DFT results

Within SevenNet-0+D3(BJ) (machine-learned potential), rhombohedral AgCuS<sub>2</sub>C<sub>2</sub>O<sub>6</sub>F<sub>6</sub> in R3, rhombohedral is found to have a max. Γ phonon freq. (computed cell) of 1115 cm⁻¹.

Within DFT-r2SCAN, Ga2SbAs in Cm is found to have a max. Γ phonon freq. (computed cell) of 249.9 cm⁻¹ and an excess enthalpy over a mechanical mixture of P63mc GaAs and P63mc GaSb of 35.27 meV/atom.

Within optB88-vdW, Pt3Se4S2 in C2/m is found to have a max. Γ phonon freq. (computed cell) of 304.6 cm⁻¹.

Y4AlGa3O12 in P-1 was studied in DFT-r2SCAN, where its max. Γ phonon freq. (computed cell) equals 692.2 cm⁻¹ and its excess enthalpy over a mechanical mixture of Pnma YGaO<sub>3</sub> and Pnma YAlO<sub>3</sub> equals 3.998 meV/atom.

InGaTe2 in Cm was studied in DFT-r2SCAN, where its max. Γ phonon freq. (computed cell) equals 228.8 cm⁻¹.

orthorhombic ZrGeO<sub>4</sub> in Cmmm, orthorhombic was studied in DFT-r2SCAN, where its max. Γ phonon freq. (computed cell) equals 805.3 cm⁻¹.

triclinic Sn<sub>2</sub>Ag<sub>4</sub>S<sub>2</sub>Te<sub>3</sub>Se in P1, triclinic was studied in DFT-r2SCAN, where its max. Γ phonon freq. (computed cell) equals 282.7 cm⁻¹ and its excess enthalpy over a mechanical mixture of Cmc21 Ag<sub>2</sub>SnSSe<sub>2</sub> and Cmc21 Ag<sub>2</sub>SnSTe<sub>2</sub> equals 2.227 meV/atom.

Within DFT-r2SCAN, orthorhombic AuRb<sub>2</sub>Cs<sub>2</sub>I<sub>2</sub>Br in Cmmm, orthorhombic is found to have a max. Γ phonon freq. (computed cell) of 85.46 cm⁻¹ and an excess enthalpy over a mechanical mixture of Cmmm Cs<sub>2</sub>Rb<sub>2</sub>AuBr<sub>3</sub> and Cmmm Cs<sub>2</sub>Rb<sub>2</sub>AuI<sub>3</sub> of 6.184 meV/atom.

Within r2SCAN+rVV10, monoclinic Zr<sub>2</sub>GeS<sub>5</sub>Te in Cm, monoclinic is found to have a max. Γ phonon freq. (computed cell) of 372.3 cm⁻¹ and an excess enthalpy over a mechanical mixture of P31m Ge<sub>3</sub>S<sub>5</sub>Te and P31m Zr<sub>3</sub>S<sub>5</sub>Te of 41.08 meV/atom.

monoclinic Al<sub>2</sub>AgLiTe<sub>3</sub>Se in Cm, monoclinic was studied in DFT-HSE06, where its max. Γ phonon freq. (computed cell) equals 377.1 cm⁻¹ and its excess enthalpy over a mechanical mixture of I-42m LiAgAl<sub>2</sub>Se<sub>4</sub> and I-42m LiAgAl<sub>2</sub>Te<sub>4</sub> equals 8.537 meV/atom.

Fr2AsOCl5 in I4mm was studied in DFT-r2SCAN, where its max. Γ phonon freq. (computed cell) equals 872.3 cm⁻¹.

orthorhombic Pb<sub>2</sub>Sn<sub>2</sub>SSe<sub>2</sub>Te in Pmm2, orthorhombic was studied in rev-vdW-DF2, where its max. Γ phonon freq. (computed cell) equals 182.6 cm⁻¹.

tetragonal Pb<sub>4</sub>Sn<sub>2</sub>SiO<sub>8</sub> in I-4m2, tetragonal was studied in MACE-MPA-0+D3(BJ) (machine-learned potential), where its max. Γ phonon freq. (computed cell) equals 802.0 cm⁻¹.

Within r2SCAN+D3(BJ), triclinic In<sub>3</sub>TlH<sub>4</sub>S<sub>4</sub> in P1, triclinic is found to have a max. Γ phonon freq. (computed cell) of 4357 cm⁻¹ and an excess enthalpy over a mechanical mixture of P-1 InHS and P-1 TlHS of -5.234 meV/atom.

Within PET-OMAD-S (machine-learned potential), tetragonal CuCa<sub>5</sub> in P4/mmm, tetragonal is found to have a max. Γ phonon freq. (computed cell) of 185.8 cm⁻¹.

rhombohedral AlOsCl<sub>6</sub> in R-3m, rhombohedral (in the OsTlCl<sub>6</sub> lattice) was studied in PET-OMat-S (machine-learned potential), where its max. Γ phonon freq. (computed cell) equals 383.2 cm⁻¹.

ordered In<sub>0.5</sub>Al<sub>0.25</sub>Ga<sub>0.25</sub>P<sub>0.5</sub>Sb<sub>0.5</sub> in Pm was studied in DFT-r2SCAN, where its max. Γ phonon freq. (computed cell) equals 362.2 cm⁻¹ and its excess enthalpy over a mechanical mixture of Pm InGaPSb and Pm InAlPSb equals 0.339 meV/atom.

rutile WO<sub>2</sub> in P4<sub>2</sub>/mnm, tetragonal was studied in PET-OMAD-S (machine-learned potential) (remark: doubtful: the cells may differ in a second way, such as a distortion that only some of them made, so their differences needn't come from the stated change), where its max. Γ phonon freq. (computed cell) equals 734.2 cm⁻¹.

Within DFT (LDA), orthorhombic Sn<sub>2</sub>CdPbTe<sub>2</sub>Se<sub>2</sub> in Pmmm, orthorhombic is found to have a max. Γ phonon freq. (computed cell) of 139.1 cm⁻¹.

monoclinic Cu<sub>4</sub>SrBaO<sub>6</sub> in C2/m, monoclinic was studied in DFT-HSE06 (remark: doubtful: differences from other cells or methods may come from unequal k-meshes, smearings or other settings), where its max. Γ phonon freq. (computed cell) equals 611.5 cm⁻¹.

triclinic GaInSTe in P1, triclinic was studied in r2SCAN+D3(BJ), where its max. Γ phonon freq. (computed cell) equals 306.0 cm⁻¹.

Within DFT-HSE06, orthorhombic ordered Hf<sub>0.5</sub>Ti<sub>2.5</sub>In in Cmmm, orthorhombic is found to have a max. Γ phonon freq. (computed cell) of 267.7 cm⁻¹ and an excess enthalpy over a mechanical mixture of I4/mmm Ti<sub>3</sub>In and I4/mmm Hf<sub>3</sub>In of 32.44 meV/atom.

orthorhombic ordered Cs<sub>0.2</sub>Rb<sub>0.8</sub>Cl in Immm, orthorhombic was studied in DFT-HSE06, where its max. Γ phonon freq. (computed cell) equals 147.0 cm⁻¹.

Within DFT (LDA), trigonal ThNa<sub>2</sub>Br<sub>3</sub>Cl<sub>3</sub> in P31m, trigonal is found to have a max. Γ phonon freq. (computed cell) of 271.2 cm⁻¹.

monoclinic Sn<sub>2</sub>Ge<sub>4</sub>Se<sub>2</sub>TeS<sub>3</sub> in Cm, monoclinic was studied in DFT-PBEsol, where its max. Γ phonon freq. (computed cell) equals 247.4 cm⁻¹.

tetragonal RhIr<sub>2</sub>V in P4/mmm, tetragonal was studied in PET-OMAD-S (machine-learned potential), where its max. Γ phonon freq. (computed cell) equals 251.4 cm⁻¹ and its excess enthalpy over a mechanical mixture of Pm-3m VIr<sub>3</sub> and Pm-3m VRh<sub>3</sub> equals -5.041 meV/atom.

Within PET-OMat-S (machine-learned potential), orthorhombic Pt<sub>3</sub>W<sub>2</sub>MoNb<sub>6</sub> in Immm, orthorhombic (remark: doubtful: the cells may differ in a second way, such as a distortion that only some of them made, so their differences needn't come from the stated change) is found to have a max. Γ phonon freq. (computed cell) of 210.0 cm⁻¹.

Within DFT-r2SCAN, stannite SnCdAg<sub>2</sub>S<sub>4</sub> is found to have a max. Γ phonon freq. (computed cell) of 335.8 cm⁻¹.

tetragonal ordered Mg<sub>0.5</sub>Hg<sub>0.5</sub>Se in P-4m2, tetragonal was studied in DFT-HSE06, where its max. Γ phonon freq. (computed cell) equals 275.2 cm⁻¹.

Within SG4, orthorhombic BiCdMgLi<sub>2</sub>Sb in Pmm2, orthorhombic is found to have a max. Γ phonon freq. (computed cell) of 311.9 cm⁻¹ and an excess enthalpy over a mechanical mixture of P-4m2 Li<sub>2</sub>MgCdBi<sub>2</sub> and P-4m2 Li<sub>2</sub>MgCdSb<sub>2</sub> of 2.716 meV/atom.

Within DFT-r2SCAN, orthorhombic ordered Na<sub>0.5</sub>Li<sub>0.5</sub>Cl in Amm2, orthorhombic is found to have a max. Γ phonon freq. (computed cell) of 290.8 cm⁻¹.

Within DFT-r2SCAN, rhombohedral CdMg<sub>3</sub>Te<sub>3</sub>S in R3m, rhombohedral is found to have a max. Γ phonon freq. (computed cell) of 296.3 cm⁻¹ and an excess enthalpy over a mechanical mixture of P-43m Mg<sub>3</sub>CdTe<sub>4</sub> and P-43m Mg<sub>3</sub>CdS<sub>4</sub> of 31.12 meV/atom.